First-principles data

Q: What does r2SCAN+rVV10 give for Pb3SnCl8 (C2)?
A: The distance between the nearest tin and chlorine atoms is 2.59 Å and the distance between the nearest lead and chlorine atoms is 2.72 Å.

Q: What does DFT-r2SCAN give for YV6Sn4Ge2 (P6/mmm)?
A: The distance between the nearest vanadium and germanium atoms is 2.62 Å, the distance between the nearest vanadium and tin atoms is 2.84 Å and the distance between the nearest yttrium and tin atoms is 3.00 Å.

Q: What does r2SCAN+rVV10 give for C11H14N2O4S (P2_1)?
A: The distance between the nearest hydrogen and nitrogen atoms is 1.02 Å, the distance between the nearest carbon and hydrogen atoms is 1.08 Å, the distance between the nearest carbon and oxygen atoms is 1.22 Å, the shortest C–C distance is 1.34 Å and the distance between the nearest oxygen and sulfur atoms is 1.44 Å.

Task: estimate the DFT-r2SCAN result for ZrCrFe (C2/m).
Answer: distance between the nearest chromium and iron atoms 2.50 Å, shortest Cr–Cr distance 2.52 Å and distance between the nearest zirconium and iron atoms 2.92 Å

Task: estimate the DFT-r2SCAN result for LaCoAl4 (Pmma).
Answer: distance between the nearest cobalt and aluminum atoms 2.29 Å and distance between the nearest lanthanum and cobalt atoms 3.02 Å

Task: estimate the DFT-r2SCAN result for Mg3Rh3Sb (R-3m).
Answer: distance between the nearest magnesium and rhodium atoms 2.68 Å and distance between the nearest rhodium and antimony atoms 2.68 Å

Task: estimate the DFT-r2SCAN result for Ni2Cu8Au (C2/m).
Answer: shortest Cu–Cu distance 2.46 Å, distance between the nearest nickel and copper atoms 2.46 Å and distance between the nearest copper and gold atoms 2.61 Å

Q: What does DFT-r2SCAN give for K3ZnF6 (P2_1/c)?
A: The distance between the nearest zinc and fluorine atoms is 1.87 Å and the distance between the nearest potassium and fluorine atoms is 2.53 Å.